BEEF-vdW run on cubic SrF2 (space group Fm-3m, No. 225) finished: computed direct band gap = 6.93 eV
rev-vdW-DF2 run on beta-PdH finished: elastic stiffness c33 = 211 GPa, elastic stiffness c44 = 60.1 GPa, elastic stiffness c66 = 60.1 GPa
PBE+D3 run on ZnIn2Te4 (space group I-4, No. 82) finished: cell volume per atom = 33 Å3/atom
HSE06+D3 run on CsB3O5 (space group P212121) finished: computed direct band gap = 7.37 eV [experimental value: optical gap 7.42 eV (absorption edge)]